1. SnMg6O8 (Fm-3m, #225), +0.75% biaxial strain in the (001) plane: MACE-MPA-0 (machine-learned potential) strain-induced change in total energy 0.772 meV per atom, ⟨σ_∥⟩ (tension positive) 1.496 GPa
2. CrAsSiO (Pmma): PBEsol+DMFT largest lasting magnetic moment of any d shell in the paramagnetic regime 2.752 Bohr magnetons, largest instantaneous d-shell magnetic moment 3.153 Bohr magnetons
3. HgMnF2 (C2/m, #12), +3% biaxial strain in the (001) plane: GGA-PBEsol (remark: doubtful) calculated VBM–CBM gap 0.39 eV
4. Pd2USi2 (I4/mmm, #139): AM05+SOC net spin moment 0.00 Bohr magnetons per atom
5. ZrRb2I3Br3 (R-3m, #166), at 3 GPa: HSE unit cell dimension a 7.616 angstrom, cell length c 36.95 angstrom, calculated density 4.737 g/cm³, average nearest-neighbor distance 2.914 angstrom, minimum distance from Rb to its nearest neighbors 3.621 angstrom, maximum first-shell Rb–neighbour separation r_max 4.609 angstrom
6. CuAu2Sb (P4/mmm, #123): GGA-PBEsol volume 17.8 Å³/atom
7. B5P2BiSb2 (R3m, #160): PET-OMat-S (machine-learned potential) lowest zone-centre optic mode frequency (negative when imaginary) 60.26 cm⁻¹
8. Ru6PtNi2 (P-3m1), at 1.5 GPa: HSE DOS within ~0.2 eV of E_F 0.851 states/eV per atom